MgHgTe2 in P-4m2; r²SCAN+rVV10; modulus of rigidity 13 GPa; elastic modulus 35 GPa
Hf2Ga3C4 in P63/mmc; LDA; ΔE_f -0.16 eV/atom
tetragonal AuZr(1 1 0) in P4/mmm; r2SCAN; surface energy σ 1.43 J/m²
hexagonal CuCaSb in P6₃/mmc; r2SCAN; ΔE_f -0.79 eV/atom
orthorhombic In₂Y₅O in Pnma; r2SCAN; bulk modulus K 62 GPa
hexagonal boron monosulfide(0001) in P6₃/mmc; r²SCAN+rVV10; VBM depth below vacuum 5.81 eV
orthorhombic ZnCd₂Te₂Se in Cmc2₁; HSE06; computed lowest direct bandgap 1.74 eV
tetragonal Ag₂BaRbTe₄ in I4mm; r2SCAN; modulus of rigidity 14 GPa; elastic modulus 37 GPa
tetragonal Sn₃PdSr(1 0 3) in I4mm; r2SCAN; surface energy σ 0.68 J/m²
rocksalt zirconium(III) nitride(1 0 0) in Fm3̄m, slab: large; RPBE; ΔE_F (RPBE) -2.083 eV
Ruddlesden-Popper Fe₂Sr₃O₆ in I4/mmm, start: r²SCAN; DFT (r²SCAN); energy gap E_g of the r²SCAN calculation used as input to G₀W₀ 1.85 eV
MgGa2SiN4 in I-42m; r2SCAN; density ρ 4.69 g/cm3; energy above the convex hull of competing phases 29 meV/atom; cohesive energy 4.87 eV/atom
tetragonal La₉As₅O₅ in P4/n; r²SCAN+rVV10; density ρ 6.08 g/cm3; energy above the convex hull of competing phases 41 meV/atom; cohesive energy 6.13 eV/atom; electronic density of states at the Fermi level N(E_F) 0.35 per eV per atom
Mg3Au2In in Pmc21; r2SCAN; density ρ 8.17 g/cm3; energy above the convex hull of competing phases 17 meV/atom; cohesive energy 2.87 eV/atom; electronic density of states at the Fermi level N(E_F) 0.30 per eV per atom
MgZn3Se4 in I-42m, Li on Mg's site; r²SCAN, against HSE06's band edges; energy of the defect's acceptor level (E_VBM = 0) 0.40 eV; depth of the deepest CTL from the closest band edge 0.40 eV
tetragonal In₂BaTe₄ in I422; HSE06; computed E_g 1.52 eV
rhombohedral TbRbS₂ in R3̄m; r²SCAN+rVV10 (remark: 4f moments left out); total magnetic moment per atom 0.00 Bohr magnetons per atom
rhombohedral HgTiB₂O₆ in R3̄; r2SCAN; density ρ 5.83 g/cm3; energy above the convex hull of competing phases 23 meV/atom; cohesive energy 5.81 eV/atom
rhombohedral ZnBiO₃ in R3; DD-RSH-CAM with spin-orbit coupling; computed lowest direct band-to-band transition energy minus band gap in DD-RSH-CAM 0.85 eV
MoS7F48 in Im-3m; rev-vdW-DF2; density ρ 2.43 g/cm3; energy above the convex hull of competing phases 10 meV/atom
orthorhombic Mn₁₁Ge₈ in Pnma; r2SCAN; E_form of the lowest-energy stoichiometric antisite pair 1.41 eV
monoclinic CdCu₂GeTe₃Se in Cm; r²SCAN+rVV10; atomic volume 26.8 A^3/atom
Na3Mg2SbS6 in C2/m; r2SCAN; ΔE_f -1.20 eV/atom
rhombohedral InScTe₃ in R3m; r²SCAN+rVV10; density ρ 5.46 g/cm3; energy above the convex hull of competing phases 12 meV/atom; cohesive energy 3.79 eV/atom